DFT results

[HSE06 on r²SCAN geometries] amorphous In-Zn oxide (In:Zn = 1:1), O atom (bonded to 4 In at 2.09 to 2.25 Å), defect-free, quenched sample 4 (remark: such values missed their lab check; a learned potential made the glass; the sign means little, as η is near 1): C_Q(¹⁷O) = 2.02 MHz
[HSE06 on r²SCAN geometries] amorphous InGaZnO_x (In/Ga/Zn molar ratio 3/1/2), O atom (bonded to 1 In, 1 Ga and 1 Zn; 2.72 Å from the defect) at interstitial H (charge -1; as H on metal; nearest metals Zn at 1.6 Å, Zn at 1.7 Å, Ga at 3.1 Å, In at 3.3 Å and In at 3.3 Å) (remark: such values missed their lab check; a learned potential made the glass; usually not the lowest form at this charge): C_Q(¹⁷O) = -4.89 MHz
[LAK on r²SCAN geometries] low-density a-InGaZnO4 model with ρ = 5.24 g·cm⁻³, O atom (bonded to 2 Ga and 1 Zn at 1.83 to 1.95 Å), defect-free, melt-quenched sample 4 (remark: such values missed their lab check; a learned potential made the glass): C_Q(¹⁷O) = 4.94 MHz
[LAK on r²SCAN geometries] amorphous InGaZnO_x (In/Ga/Zn molar ratio 1/1/2), O atom (bonded to 2 In, 1 Ga and 1 Zn at 1.87 to 2.44 Å), defect-free, melt-quenched sample 5 (remark: such values missed their lab check; a learned potential made the glass): C_Q(¹⁷O) = 4.54 MHz
[LAK on r²SCAN geometries] amorphous InGaZnO_x (In/Ga/Zn molar ratio 1/2/1), O atom (bonded to 2 Ga and 1 Zn; 2.58 Å from the defect) at interstitial H (charge +1; as a hydroxyl; nearest metals Zn at 2.5 Å, Zn at 2.5 Å, Zn at 2.5 Å, Ga at 3.2 Å and Ga at 3.2 Å) (remark: such values missed their lab check; a learned potential made the glass): C_Q(¹⁷O) = 4.58 MHz
[HSE06 on r²SCAN geometries] amorphous In-Ga-Zn oxide (In:Ga:Zn = 1:4:1), O atom (bonded to 1 In and 2 Ga at 1.79 to 2.18 Å), defect-free, quenched sample 2 (remark: such values missed their lab check; a learned potential made the glass): C_Q(¹⁷O) = 5.25 MHz
[LAK on r²SCAN geometries] amorphous InGaZnO_x (In/Ga/Zn molar ratio 1/3/2), O atom (bonded to 2 Ga and 1 Zn at 1.82 to 1.97 Å) (the higher in coupling of 2 such), defect-free, melt-quenched sample 5 (remark: such values missed their lab check; a learned potential made the glass): C_Q(¹⁷O) = 5.59 MHz
[r²SCAN] In-Zn-O in the amorphous phase (In:Zn at. ratio 1:3), O atom (bonded to 4 Zn; 3.10 Å from the defect) at an O vacancy holding one H (charge +1; as H on metal; the missing O was bonded to 1 In and 3 Zn; nearest metals Zn at 1.9 Å, Zn at 1.9 Å, Zn at 2.5 Å, In at 2.7 Å and In at 3.3 Å) (remark: such values missed their lab check; a learned potential made the glass; the structure isn't a minimum in HSE06): C_Q(¹⁷O) = 1.43 MHz, electric field gradient asymmetry parameter = 0.52
[LAK on r²SCAN geometries] amorphous InGaZnO_x (In/Ga/Zn molar ratio 2/2/1), O atom (bonded to 3 In and 1 Zn at 2.01 to 2.26 Å), defect-free, melt-quenched sample 1 (remark: such values missed their lab check; a learned potential made the glass): C_Q(¹⁷O) = -1.29 MHz
[r²SCAN] amorphous InGaZnO_x (In/Ga/Zn molar ratio 10/1/1), O atom (bonded to 2 In, 1 Ga and 1 Zn; 3.63 Å from the defect) at an O vacancy holding two H (charge +2; as one H on metal and a hydroxyl; the missing O was bonded to 2 In, 1 Ga and 1 Zn; nearest metals In at 2.1 Å, Zn at 2.2 Å, In at 2.2 Å, Ga at 2.4 Å and Ga at 3.7 Å) (remark: such values missed their lab check; a learned potential made the glass): C_Q(¹⁷O) = 2.90 MHz, electric field gradient asymmetry parameter = 0.39
[HSE06 on r²SCAN geometries] amorphous InGaZnO_x (In/Ga/Zn molar ratio 5/1/3), O atom (bonded to 3 In and 1 Ga at 1.86 to 2.39 Å), defect-free, melt-quenched sample 2 (remark: such values missed their lab check; a learned potential made the glass; the sign means little, as η is near 1): C_Q(¹⁷O) = -1.86 MHz
[r²SCAN with semicore states] amorphous InGaZnO_x (In/Ga/Zn molar ratio 4/2/3), O atom (bonded to 1 Ga and 2 Zn at 1.83 to 2.04 Å), defect-free, melt-quenched sample 5 (remark: such values missed their lab check; a learned potential made the glass): C_Q(¹⁷O) = -4.32 MHz